First-principles data

a-Ga-Zn-O (cation ratio Ga:Zn = 2:1), Ga atom (bonded to 4 O and 1 H; to 5 O without the defect; 1.83 Å from the defect) at an O vacancy holding one H (charge +1; as H on metal; the missing O was bonded to 3 Ga; nearest metals Ga at 1.8 Å, Ga at 1.9 Å, Ga at 2.9 Å, Ga at 3.5 Å and Zn at 3.5 Å); r2SCAN meta-GGA (remark: such values missed their lab check; a learned potential made the glass); gallium-71 quadrupolar coupling C_Q 30.3 MHz; asymmetry parameter η of the electric field gradient tensor 0.78
amorphous Ga2O3, Ga atom (bonded to 4 O at 1.84 to 1.90 Å), defect-free, quenched sample 5; LAK on r2SCAN geometries (remark: such values missed their lab check; a learned potential made the glass); gallium-71 quadrupolar coupling C_Q -21.3 MHz
a-In-Ga-O (cation ratio In:Ga = 1:5), Ga atom (bonded to 5 O; 3.78 Å from the defect) at an O vacancy holding one H (charge -1; as H on metal; the missing O was bonded to 3 Ga; nearest metals Ga at 1.8 Å, Ga at 1.8 Å, Ga at 2.6 Å, Ga at 3.4 Å and Ga at 3.5 Å); r2SCAN meta-GGA (remark: such values missed their lab check; a learned potential made the glass; metals trap two of the electrons, and in HSE06 such forms are almost never as stable as charge +1; includes a lasting rearrangement of the glass); gallium-71 quadrupolar coupling C_Q -16.7 MHz; asymmetry parameter η of the electric field gradient tensor 0.67
amorphous Ga-Zn oxide (Ga:Zn = 1:1), Ga atom (bonded to 4 O; 3.99 Å from the defect) at an O vacancy holding one H (charge -1; as H on metal; the missing O was bonded to 2 Ga and 2 Zn; nearest metals Ga at 1.1 Å, Ga at 1.7 Å, Zn at 2.3 Å, Zn at 2.4 Å and Zn at 3.5 Å); LAK on r2SCAN geometries (remark: such values missed their lab check; a learned potential made the glass; metals trap two of the electrons); gallium-71 quadrupolar coupling C_Q 20.2 MHz
amorphous Ga-Zn oxide (Ga:Zn = 5:1), Ga atom (bonded to 4 O; 3.83 Å from the defect) at interstitial H (charge +1; as a hydroxyl; nearest metals Ga at 2.3 Å, Ga at 2.4 Å, Ga at 2.6 Å, Zn at 2.6 Å and Ga at 3.1 Å); HSE06 on r2SCAN geometries (remark: such values missed their lab check; a learned potential made the glass); gallium-71 quadrupolar coupling C_Q -11.1 MHz
amorphous In-Ga-Zn-O (In:Ga:Zn = 1:4:1), Ga atom (bonded to 4 O; 3.37 Å from the defect) at an O vacancy (charge +2; the missing O was bonded to 2 Ga and 1 Zn; nearest metals Ga at 1.9 Å, Zn at 2.1 Å, Ga at 2.6 Å, Ga at 3.4 Å and Ga at 3.4 Å); r2SCAN meta-GGA (remark: such values missed their lab check; a learned potential made the glass; includes a lasting rearrangement of the glass; the sign means little, as η is near 1); gallium-71 quadrupolar coupling C_Q 10.0 MHz; asymmetry parameter η of the electric field gradient tensor 0.91
a-In-Ga-O (cation ratio In:Ga = 1:2), Ga atom (bonded to 5 O at 1.86 to 2.02 Å), sample 3, generated by quenching, no defect introduced; r2SCAN with semicore states (remark: such values missed their lab check; a learned potential made the glass); gallium-71 quadrupolar coupling C_Q 28.5 MHz
amorphous In-Ga-Zn-O (In:Ga:Zn = 2:3:1), Ga atom (bonded to 5 O at 1.86 to 2.02 Å), sample 6, generated by quenching, no defect introduced; LAK on r2SCAN geometries (remark: such values missed their lab check; a learned potential made the glass); gallium-71 quadrupolar coupling C_Q -11.6 MHz